First-principles data

## Mo4S3TeSe4 in Pm
DFT-LDA results
remark: doubtful
mean electron mass: 0.57 electron masses

## Cu2Ag4GaSn intermetallic in Amm2
DFT-LDA results
remark: doubtful: it includes the strain energy of another functional's geometry
energy of formation: 0.1 eV per atom

## MgAl intermetallic in Fd-3m, (001) facet, 8.5 Å thin film
PET-MAD-S 1.6 (machine-learned potential) results
surface energy: 0.9 J/m²

## AlB2P3 in P3m1, (11-20) surface, 3.4 Å film
DFT (PBE) results
electron affinity: 4.1 eV

## Ti3MoSe4Te4 in P3m1
rev-vdW-DF2 results
lattice constant a: 3.541 Å
lattice constant c: 26.70 Å

## SnPb2SiGe4 in I-4
DFT (PBEsol) results
volume: 28 Å³ per atom

## platinum palladium silicide (PtPdSi2) in P21/m, point defect Ge_{Si} (site 1 of 2), 6.25% Ge doping
DFT (PBEsol) results
density of states within about 0.4 eV of the Fermi level: 0.253 states/eV per atom

## hafnium vanadium oxide (Hf3VO8) in C2/m
DFT (PBEsol) results
energy of formation: -3.2 eV per atom

## yttrium scandium aluminum nitride (YScAl2N4) in P1
MACE-MPA-0 (machine-learned potential) results
energy of formation: -1.4 eV per atom

## (11-20) L11 silver antimony ditelluride surface, 6.4 Å thin film
DFT (PBE) results
remark: doubtful: it includes the strain energy of another functional's geometry
surface energy: 0.3 J/m²

## (11-20) Si3Ge2Sn surface in P3m1, film thickness: 8.1 Å, termination: H
DFT (PBEsol) results
ionization potential: 4.6 eV

## yttrium scandium nitride (YScN2), slab model of the (110) surface, ~10 Å slab cut parallel to {100} of the cubic parent structure, with Ga occupying the outermost Y sites
DFT (PBE) results
electron affinity: 4.5 eV